First-principles data

r2SCAN meta-GGA predicts that Sᵢ in trigonal Ta₂N in P3̄1m (alternative low-energy S site with 6 Ta + 1 N neighbours, host N atoms pushed off their lattice sites, 2.07 Å from the closest ideal Ta site) has a shortest sulfur-tantalum distance of 2.29 Å, a shortest sulfur-nitrogen distance of 2.74 Å and a separation between the sulfur atom and the closest vacant nitrogen lattice site of 2.3 Å.